DFT results

Formula & Space group & Case & Method & Result & expt. \\
\hline
tetragonal Sc3Hf2Co2Pd4In2Sb3 & I-4m2 & (001) face & r2SCAN+rVV10 & surface energy 1.52 J m-2 & - \\
tetragonal magnesium vanadium oxide MgV4O5 & I4/m & double counting: following, kelvin: 600 & r2SCAN+DMFT at 600 K, paramagnetic & DMFT gap in the paramagnetic phase 3.0 eV; max. long-lived local moment m_z (DMFT, PM phase) 2.88 Bohr magnetons; largest DMFT instantaneous local moment m_inst along the spin quantisation axis 2.95 Bohr magnetons & - \\
cubic iron platinum nitride Fe3PtN & Pm-3m & (110) face & r²SCAN & surface energy 2.01 J m-2 & - \\
c-boron nitride & - & - & r²SCAN & G 403 GPa; Young's modulus E 901 GPa & shear modulus 405 GPa (cubic, polycrystal, 298 K), Young's modulus 850 GPa (cubic, ceramic, 298 K) \\